First-principles data

HISS run on 4H-SiC (space group P63mc), Mg on Si's site next to Si on C's site, on the quasi-cubic site of C and the quasi-cubic site of Si, net spin 1 μB at charge +3 and 2 μB at charge +2 (remark: it has rearranged away from the named sites; one charge is never the lowest (negative U)) finished: mass-weighted atomic displacement between the relaxed +3 and +2 charge states = 4.66 amu^½ Å, ΔR_max between charge states +3 and +2 = 0.83 Å
r2SCAN meta-GGA run on alpha-Al2O3 (space group R-3c), C on Al's site, net spin 0 μB at charge +1 and 1 μB at charge 0 finished: mass-weighted atomic displacement between the relaxed +1 and 0 charge states = 1.53 amu^½ Å, ΔR_max between charge states +1 and 0 = 0.21 Å
HSE06 hybrid DFT run on monoclinic HfO2, interstitial hydrogen next to the oxygen self-interstitial, net spin 1 μB at charge -2 and 0 μB at charge -3, in a metastable form at charge -3 (remark: one charge is never the lowest (negative U); the pair isn't bound at some charges) finished: mass-weighted atomic displacement between the relaxed -2 and -3 charge states = 9.98 amu^½ Å, ΔR_max between charge states -2 and -3 = 1.02 Å